Calculated properties

According to PBEsol+D3, neutral antisite aluminum on the arsenic sublattice (next to 3 Al and 1 Ga) in rhombohedral GaAl3PAs3 [R3m, #160] (32-atom supercell, referenced to the pure elements) (remark: doubtful: it includes the strain energy of another functional's geometry) has an E_f of 3.1 eV.

According to DFT (PBEsol), the neutral carbon vacancy in rhombohedral Zr2CSe [R-3m, #166] (28-atom supercell, referenced to the pure elements) has an E_f of 3.2 eV.

According to DFT (PBEsol), the neutral gallium vacancy (site 4 of 4) in monoclinic InGa4AlN6 [Cm, #8] (36-atom supercell, referenced to the pure elements) (remark: doubtful: it includes the strain energy of another functional's geometry) has an E_f of 7.7 eV.

According to MACE-MPA-0 (machine-learned potential), a neutral I vacancy in TiVI6 [P-31m] (24-atom cell, from the pure elements) (remark: doubtful: it includes the strain energy of another functional's geometry) has an E_f of 1.7 eV.

According to PET-MAD-S 1.6 (machine-learned potential), the neutral niobium vacancy in monoclinic Hf3Nb2C5 [C2/m, #12] (30-atom supercell, referenced to the pure elements) has an E_f of 7.2 eV.

At the PBE+D3(BJ) level, the neutral oxygen vacancy (next to 2 Ge and 1 Si) in orthorhombic ordered Ge0.5Si0.5O2 [Cmmm, #65] (24-atom supercell, referenced to the pure elements) (remark: doubtful: it includes the strain energy of another functional's geometry) shows an E_f of 4.4 eV.

At the DFT-LDA level, a neutral Li interstitial in Ga3PAsSb [P3m1] (24-atom cell, from the pure elements) shows an E_f of 0.0 eV.

At the DFT (PBEsol) level, the neutral zirconium vacancy in α-ZrSi [Pnma, #62] (32-atom cell, Zr-rich growth conditions) shows an E_f of 4.2 eV.

At the MACE-MPA-0 (machine-learned potential) level, the neutral nickel vacancy (site 2 of 2) in delta-NbNi3 (32-atom cell, Ni-rich growth conditions) shows an E_f of 1.8 eV.

According to PET-OMat-S (machine-learned potential), a neutral P vacancy (site 2 of 5) in Ga3Al2P5 [Cm] (30-atom cell, from the pure elements) has an E_f of 3.9 eV.

According to PET-OMat-S (machine-learned potential), the neutral arsenic vacancy (site 2 of 4) in rhombohedral GaAl4PAs4 [R3m, #160] (40-atom supercell, referenced to the pure elements) has an E_f of 3.0 eV.

At the WC level, a neutral Pd vacancy in Ag2PdO2 [Immm] (35-atom cell, from the pure elements) (remark: doubtful: it includes the strain energy of another functional's geometry) shows an E_f of 1.7 eV.

According to r2SCAN meta-GGA, the neutral oxygen vacancy (4-fold site) in M'-YTaO4 [P2/c, #13] (24-atom supercell, referenced to the pure elements) has an E_f of 6.4 eV.

At the r2SCAN meta-GGA level, the neutral copper vacancy in 3R-CuGaO2 (28-atom supercell, referenced to the pure elements) shows an E_f of 1.2 eV.

According to r2SCAN+D3(BJ)-ATM, neutral hydrogen in an interstitial position in trigonal Pt3S2Se4 [P-3m1, #164] (36-atom supercell, referenced to the pure elements) (remark: doubtful: it includes the strain energy of another functional's geometry) has an E_f of 0.7 eV.

According to DFT-LDA, the neutral aluminum vacancy (site 4 of 5) in triclinic GaAl5P3Sb3 [P1, #1] (24-atom supercell, referenced to the pure elements) (remark: doubtful) has an E_f of 1.8 eV.

According to DFT (PBE), a neutral Si vacancy (site 3 of 3) in SnSi5Ge6 [Pmm2] (24-atom cell, from the pure elements) (remark: doubtful: it includes the strain energy of another functional's geometry) has an E_f of 2.3 eV.

At the r2SCAN+rVV10 level, a neutral Ge interstitial in Si6C5Ge [Pmm2] (48-atom cell, from the pure elements) shows an E_f of 5.8 eV.

At the DFT (PBEsol) level, a neutral hafnium interstitial in orthorhombic ordered Hf0.5Ti0.5O2 [Pmc2_1, #26] (24-atom supercell, referenced to the pure elements) shows an E_f of 1.1 eV.

At the vdW-DF-cx level, neutral hydrogen in an interstitial position in tetragonal WCu [P4/mmm, #123] (32-atom cell, Cu-rich growth conditions) (remark: doubtful: it includes the strain energy of another functional's geometry) shows an E_f of 0.1 eV.

At the DFT-LDA level, a neutral Sb-on-Al antisite (site 3 of 5) in Ga2Al5As5Sb2 [R3m] (42-atom cell, from the pure elements) (remark: doubtful: it includes the strain energy of another functional's geometry) shows an E_f of 2.3 eV.

At the DFT (PBEsol) level, the neutral germanium vacancy in a sheet of GaGeTe (24-atom supercell, referenced to the pure elements) shows an E_f of 1.9 eV.

At the PET-OMAD-S (machine-learned potential) level, a neutral H interstitial in W [Im-3m] (32-atom cell, from the pure elements) shows an E_f of 0.8 eV.

According to DFT (PBE), a neutral O vacancy (next to 3 Al) in GaAlO3 [Cm] (30-atom cell, from the pure elements) (remark: doubtful: it includes the strain energy of another functional's geometry) has an E_f of 6.4 eV.

At the PET-OMat-S (machine-learned potential) level, neutral antisite selenium on the indium sublattice (next to 4 Se and 2 Te) in tetragonal ordered InTe0.5Se0.5 [P4/mmm, #123] (32-atom supercell, referenced to the pure elements) shows an E_f of 1.0 eV.

At the SevenNet-l3i5 (machine-learned potential) level, a neutral Al vacancy in AlNbCo6 [P4/mmm] (32-atom cell, from the pure elements) shows an E_f of 2.5 eV.

According to DFT (PBE), the neutral zirconium vacancy in rhombohedral ordered Hf0.5Zr0.5C [R-3m, #166] (28-atom supercell, referenced to the pure elements) has an E_f of 9.0 eV.

According to DFT (PBEsol), a neutral Bi vacancy in Bi2O2Se [I4/mmm] (25-atom cell, from the pure elements) has an E_f of 4.5 eV.

According to DFT (PBE), a neutral O vacancy in alpha-cristobalite SiO2 [P43212] (24-atom cell, Si-rich) (remark: doubtful: it includes the strain energy of another functional's geometry) has an E_f of 0.9 eV.

At the rev-vdW-DF2 level, neutral antisite niobium on the molybdenum sublattice (site 2 of 3) in trigonal NbMo3S7Se [P3m1, #156] (36-atom supercell, referenced to the pure elements) (remark: doubtful: it includes the strain energy of another functional's geometry) shows an E_f of -0.7 eV.

According to r2SCAN meta-GGA, the neutral nitrogen vacancy (next to 3 Ta and 3 W) in hexagonal TaW2N3 [P-6m2, #187] (24-atom supercell, referenced to the pure elements) (remark: doubtful: it includes the strain energy of another functional's geometry) has an E_f of 1.8 eV.

According to r2SCAN meta-GGA, the neutral silicon vacancy in tetragonal PbSiC2 [P-4m2, #115] (32-atom supercell, referenced to the pure elements) (remark: doubtful: it includes the strain energy of another functional's geometry) has an E_f of 7.0 eV.